Calculated properties

HfW2O8 [P-3m1] by r²SCAN+D3(BJ) => calculated band gap 4.2 eV
Si2CGe [Cm], -1.5% biaxial strain in the (001) plane by PET-OMat-S (machine-learned potential) => volume 15 Å³ per atom